DFT results

Calculations on Ba3 S1 Se1 Te1 [P2/m] with GGA-PBEsol yield a formation energy from the elements of -1.95 eV per atom.
Calculations on the (0001) facet of Cd2 Eu1 Sb2 [P-3m1] (d_slab = 7.4 Å) with PBEsol+SOC yield a γ_surf of 0.43 J m-2.